DFT results

[DFT-LDA] tetragonal MnNiZn₂ (110) (space group No. 123), 7.4 Å thin film: density of states within about 0.2 eV of the Fermi energy = 0.727 states/eV per atom, DOS spin polarization near EF = -32.87 %, largest local magnetic moment (spin contribution) = 2.905 μB